DFT results

The (110) surface of CaC2 in I4/mmm was studied in r²SCAN+rVV10, where its semilocal ionisation energy equals 5.18 eV and its semilocal electron affinity equals 3.62 eV. Within r2SCAN, the (101) facet of strontium zinc oxide (SrZnO₂) in Pnma is found to have a semilocal ionisation energy of 4.43 eV and a semilocal electron affinity of 1.66 eV. Within r2SCAN, the (100) facet of hafnon (hafnium silicate) is found to have a semilocal ionisation energy of 8.32 eV and a semilocal electron affinity of 2.32 eV. The (110) surface of Mg2AsN3 in Cmc21 was studied in r2SCAN, where its semilocal ionisation energy equals 5.86 eV and its semilocal electron affinity equals 2.60 eV. Within r²SCAN+rVV10, the (100) facet of wurtzite-derived Zn₂PN₃ is found to have a semilocal ionisation energy of 5.42 eV and a semilocal electron affinity of 2.28 eV.